Computed values

| compound | space group | case | theory | result |
|---|---|---|---|---|
| In3GaAs3Sb | P1 | Al substituting for Ga, 1 in 4 | hybrid DFT (HSE06) | calculated energy separation between the highest filled and lowest empty states 0.155 eV |
| Ga₂S₃ | Cm | Zn substituting for Ga (Zn_Ga) (site 4 of 4), 1 in 12 | DFT (LDA) | calculated energy separation between the highest filled and lowest empty states 0.000 eV |
| Zr₃PTe₁₄ | Cm | middle pair | DFT (LDA) | calculated energy separation between the highest filled and lowest empty states 0.000 eV |
| β′-MoO₃ | - | Lu substituting for Mo (Lu_Mo) (site 1 of 2), 1 in 8 | hybrid DFT (HSE06) | calculated energy separation between the highest filled and lowest empty states 1.925 eV; net spin magnetic moment per cell 3 μB; max. atomic spin moment ms 0.907 μB |
| GeCu2O4 | C2/c | - | AM05 | calculated energy separation between the highest filled and lowest empty states 0.000 eV |
| MgHg₅SeTe₅ | Cm | Tl substituting for Hg (Tl_Hg) (site 4 of 5), 10% Tl | hybrid DFT (HSE06) | calculated energy separation between the highest filled and lowest empty states 0.000 eV |
| inverse spinel NiMn₂O₄ | Imma | - | BLYP | calculated energy separation between the highest filled and lowest empty states 0.062 eV |
| Hg2GeSiAs4 | I-4 | Ga substituting for Hg (site 1 of 2), 1 in 8 | hybrid DFT (HSE06) | calculated energy separation between the highest filled and lowest empty states 0.000 eV |
| chalcopyrite-type CuPN₂ | - | W substituting for Cu (W_Cu), 1 in 8 | B3LYP | calculated energy separation between the highest filled and lowest empty states 0.000 eV |
| C40 CrSi₂ | - | neutral vacant Cr site (Va_Cr), 27-atom cell | WC | calculated energy separation between the highest filled and lowest empty states 0.000 eV |
| In₂S₂Se | C2/c | Pb substituting for In (Pb_In), 1 in 12 | DFT (LDA) | calculated energy separation between the highest filled and lowest empty states 0.000 eV |
| SnGe3 | Pmm2 | neutral Sn vacancy, 32-atom cell | hybrid DFT (HSE06) | calculated energy separation between the highest filled and lowest empty states 0.000 eV |
| HgZn3S3Te | Cm | Li substituting for Hg, 1 in 4 | DFT (r2SCAN) | calculated energy separation between the highest filled and lowest empty states 0.000 eV |
| Cs₃As | P6₃cm | Sn substituting for As (Sn_As), 1 in 6 | DFT (r2SCAN) | calculated energy separation between the highest filled and lowest empty states 0.000 eV |
| LuCuO2 | P63/mmc | Ti substituting for Lu, 1 in 8 | hybrid DFT (HSE06) | calculated energy separation between the highest filled and lowest empty states 2.779 eV; net spin magnetic moment per cell 1 μB; max. atomic spin moment ms 0.884 μB |
| stannite Cu₂CdGeSe₄ | I4̄2m | Ru substituting for Cu (Ru_Cu), 10% Ru | DFT (r2SCAN) | calculated energy separation between the highest filled and lowest empty states 0.000 eV |
| Cd7HgS6Te2 | P3m1 | neutral Cd vacancy (site 4 of 7), 48-atom cell | DFT (r2SCAN) | calculated energy separation between the highest filled and lowest empty states 0.000 eV |
| AgInGeS₄ | I4̄ | Cl substituting for S (Cl_S), 1 in 20 | DFT (LDA) | calculated energy separation between the highest filled and lowest empty states 0.162 eV |
| alpha-cristobalite GeO₂ | P4₁2₁2 | Ir substituting for Ge (Ir_Ge), 1 in 8 | DFT (PBEsol) | calculated energy separation between the highest filled and lowest empty states 0.343 eV |
| GaAl₃PAs₃ | Amm2 | neutral Ga-on-P antisite (Ga_P), 64-atom cell | HISS | calculated energy separation between the highest filled and lowest empty states 0.745 eV; net spin magnetic moment per cell 2 μB; max. atomic spin moment ms 0.299 μB |
| CsNaSb | I4/mmm | Bi substituting for Sb (Bi_Sb), 1 in 10 | SOGGA | calculated energy separation between the highest filled and lowest empty states 0.000 eV |
| BaZrO₃ | I4/mcm | Bi substituting for Zr (Bi_Zr), 1 in 8 | hybrid DFT (HSE06) | calculated energy separation between the highest filled and lowest empty states 0.000 eV |
| FeSi-type RuSi | - | Ta substituting for Ru (Ta_Ru), 1 in 16 | hybrid DFT (HSE06) | calculated energy separation between the highest filled and lowest empty states 0.000 eV |
| K2InBiBr6 | R3 | Ti substituting for Bi, 1 in 4 | DFT (LDA) | calculated energy separation between the highest filled and lowest empty states 0.000 eV |